Calculated properties

Crystal	Space group	Case	Functional	E_f [eV]
Al4InSb5	No. 44	neutral vacancy on the In sublattice (VIn), In-rich	r2SCAN+rVV10	2.82
Al2S4Zn	No. 227	neutral vacancy on the Zn sublattice (VZn), Zn-rich	DFT (r2SCAN)	4.53